Calculated properties

r2SCAN+rVV10 predicts that clean NiSi(010) with adsorbed CF, face indexed in Pnma with b the shortest axis (coverage 0.89 per nm², intact) (remark: not checked against measurements; the thin slab distorts; the surface is metastable, as it has a lower form; a bond of the surface opens) has an adsorption energy (negative if bound) of -4.48 eV.
r2SCAN+rVV10 gives Ba-substituted perovskite SrTiO₃ (1 Ba on Sr sites per 4 formula units) ((001) film clamped to the lattice of SrVO3, space group Cmm2, pseudocubic axes a ≤ b) (remark: not checked against measurements; for one orientation of the dopants; omits the quantum motion that keeps real SrTiO3 non-polar; includes local shifts around the defects) a mean Ti polar displacement ⟨u_a⟩ of 0.000 angstrom, a mean Ti polar displacement along the b axis of 0.000 angstrom and an avg. Ti polar shift ∥ c of 0.174 angstrom.
r2SCAN meta-GGA predicts that an Al substitutional on Zr paired with a C substitutional on O in monoclinic zirconia (charge +3, at a 3-fold site of O, C1 symmetry, atom: the defect's C, with 2 O and 1 Al as neighbours) has an Einstein frequency along the stiffest axis (all other atoms fixed) of 1204 cm⁻¹, an Einstein wavenumber along the intermediate principal axis (all other atoms fixed) of 1081 cm⁻¹ and a single-atom vibrational frequency in the softest direction with all other atoms frozen of 523 cm⁻¹.
r2SCAN meta-GGA gives As on Si's site next to Ga on Si's site in alpha-quartz SiO2 (P3221) (charge 0, atom: Ga with 4 O at 1.79 to 1.89 Å, part of the defect) a ground-state q_Bader(Ga) of 2.00 e.